Task: estimate the GGA-PBEsol result for Bi on the Si site (Bi_Si) in zincblende Si0.5Ge0.5 (1/27 substitution).
Answer: unit-cell parameter a 5.567 Å, mean dopant–neighbour distance over the 4 closest atoms 2.677 Å and relative change in mean atomic volume 1.469 %

Task: estimate the GGA-PBEsol result for a neutral missing C atom (v_C) in Hf2Ti2CN3 (R-3m) (pure-element reservoirs, 32-atom supercell).
Answer: E_form 1.19 eV